Computed values

| Compound | Symmetry | Case | Functional | Remark | Result |
|---|---|---|---|---|---|
| HfSiO4 | #141 | (V_O + H_i) complex, defect charge of -1 | DFT (r2SCAN) | such values missed their lab check | O 1s binding energy shift relative to defect-free bulk in the initial-state approximation (single atom 3.0 Å from the defect centre) -0.23 eV; O 1s binding energy shift relative to defect-free bulk in the initial-state approximation (single atom 3.1 Å from the defect centre) -0.34 eV; O 1s binding energy shift relative to defect-free bulk in the initial-state approximation (single atom 3.2 Å from the defect centre) -0.32 eV; initial-state O 1s BE shift vs. pristine bulk (one atom at 3.3 Å from the defect center, lower-valued of 2 distinct environments there) -0.64 eV; initial-state O 1s core-level binding energy shift relative to the pristine crystal for an atom 3.3 Å from the defect center (higher value of 2 inequivalent site types at that distance) -0.40 eV; O 1s binding energy shift relative to defect-free bulk in the initial-state approximation (single atom 3.9 Å from the defect centre) -0.65 eV |
| Ru | #194 | Si_Ru-O_i pair, supercell of 96 sites, pair distance 2.94 Å, 3 shared host neighbours, O with 4 neighbouring Ru | DFT (r2SCAN) | - | d_min(O-Ru) 1.86 Å |
| bare β-Si3N4(10-10) | - | surface Si atom (bonded to 3 N, and to O of the adsorbate; 0.5 Å above the adsorbate-free surface's top heavy atom) beside intact adsorbed acetic acid, coverage 0.76 per nm² | HSE06 ΔSCF on r2SCAN+rVV10 geometries | its lab check passed, but had no case like this; at best metastable, as a reacted form is lower; a bond of the surface opens | E_B(Si 2p3/2) (adsorbate-free surface E_vac = 0, calibrated to one experimental line) 107.66 eV; Si 2p3/2 BE shift from the substrate signal 0.22 eV |
| TaAs | #109 | freestanding 1.17-nm-thick (001)-oriented thin film, 8-atomic-layer slab, asymmetric termination, ordered O adsorption on the Ta-terminated top side at a coverage of 8.4 × 10¹⁴ atoms/cm² | DFT (r2SCAN) | this method missed its lab check on elements' work functions | electron work function W, mean of the top and bottom sides 5.21 eV |
| the aqueous reaction HBr + AlCl2(SbH2)(H2O) → AlBrCl2(H2O) + SbH3 | - | undissociated molecules at 1 mol/L in pure water, no explicit solvent | ωB97M-V/SMD//B3LYP-D4 | checked against only a few measurements | reaction Gibbs energy Δ_rG at 25 °C -109.4 kJ/mol; reaction energy (electronic, no ZPE or thermal corrections) -105.6 kJ/mol |
| ligand redistribution MoH(O)2Cl(g) + SiH4(g) → MoH2(O)2(g) + SiH3Cl(g) | - | - | transition-state theory with Eckart tunneling on PW6B95-D3(BJ)//ωB97X-D3(BJ) | not checked against measurements | log10(k_∞/cm³ molecule⁻¹ s⁻¹) at 100 °C -24.9; log10(k_∞/cm³ molecule⁻¹ s⁻¹) at 200 °C -22.4; log10(k_∞/cm³ molecule⁻¹ s⁻¹) at 300 °C -20.8; log10(k_∞/cm³ molecule⁻¹ s⁻¹) at 400 °C -19.6 |
| the reactant complex of the gas-phase ligand exchange NbH2Cl3 + AlH3 → NbH3Cl2 + AlH2Cl | - | singlet | ωB97X-D3(BJ) | - | niobium–chlorine distance for the bond that the reaction cleaves 2.29 Å; Mayer bond order of the Nb–Cl bond broken in the reaction 1.15; aluminum–hydrogen distance for the bond that the reaction cleaves 1.72 Å; Mayer bond order of the Al–H bond broken in the reaction 0.41; r(Nb–H) for the bond made in the reaction 1.85 Å; Nb-H MBO (bond formed on reaction) 0.53 |
| reaction cod* + O* → cyclo[CH2CH2CHCHCH2CHCHCH]* + OH* on Pt(111) | - | cod: 1,5-cyclooctadiene | rev-vdW-DF2 | this method missed its lab check | activation barrier with respect to the separately adsorbed reactants 0.98 eV |
| non-crystalline Ga-Zn oxide of metal composition Ga:Zn = 1:2 | - | O atom (bonded to 3 Ga; 3.10 Å from the defect) at interstitial H (charge +1; as a hydroxyl; nearest metals Zn at 2.3 Å, Zn at 2.5 Å, Ga at 2.6 Å, Zn at 2.8 Å and Ga at 2.9 Å) | DFT (r2SCAN) | not checked against measurements; a learned potential made the glass; includes a lasting rearrangement of the glass; without the cell's charged background, about 0.2 eV higher per unit of positive charge; with the core hole its sign may differ | initial-state ΔBE(O 1s) vs. the O mean in the defect-free film -0.51 eV; ΔE_B(O 1s, initial state) with respect to the same site in the defect-free cell 0.06 eV |
| non-crystalline Ga-Zn oxide of metal composition Ga:Zn = 1:1 | - | O atom (neighbours Ga at 1.82 Å (which has 4 O), Zn at 1.89 Å (3 O), Ga at 1.89 Å (4 O); 2.89 Å from the defect) at an O vacancy (charge +2; the missing O was bonded to 2 Ga and 2 Zn; nearest metals Ga at 1.9 Å, Zn at 2.2 Å, Zn at 2.3 Å, Ga at 3.3 Å and Zn at 3.6 Å) | DFT (r2SCAN) | such values missed their lab check; a learned potential made the glass; includes a lasting rearrangement of the glass | NQCC C_Q for ¹⁷O 6.01 MHz; asymmetry parameter of the nuclear quadrupole interaction 0.75 |
| the reaction Ti(CH3CH(CH3)O)4(g) + 2 SiH4(g) → TiSi2(s) + 3 CH3C(CH3)O(g) + C2H2(g) + CO(g) + 8 H2(g) | - | - | rev-vdW-DF2 | this method missed its lab check, putting depositions too far uphill | reaction energy without zero-point or thermal corrections 9.54 eV; ΔG at 200 °C with each gas at 1 bar 1.65 eV; ΔG at 300 °C with each gas at 1 bar 0.28 eV; ΔG at 400 °C with each gas at 1 bar -1.10 eV |
| short-circuited TiN(111)/Hf0.5Zr0.5O2(001)/TiN(111) capacitor with a polar Pca2_1 film and Ti-terminated electrodes | - | 8 cation planes thick, ordered alloy, rock-salt TiN strained to fit the film, abrupt single-domain model, polarization counted from cubic fluorite, with Ta in place of the metal of the electrode's first plane at its top interface | TASK on r2SCAN+rVV10 geometries | not checked against measurements | ΔΦ_Bn (mean of top and bottom interfaces, up minus down polarization) 0.55 eV |